DFT results

compound, case, functional, remark, "solute segregation energy, referenced to a substitutional site in bulk CuAl2 (negative values favour segregation) [eV]"
tantalum substituting for copper at the (211) twin boundary in θ-CuAl2, "solute swapped for a Cu atom 3.1 Å from the plane of the boundary, one per 0.74 nm² of boundary area", DFT-r2SCAN, "not checked against measurements; a lower, rearranged form isn't counted", -0.07